## AuNaP (#12)
hybrid DFT (HSE06) results
theoretical E_gap with SO coupling: 0.00 eV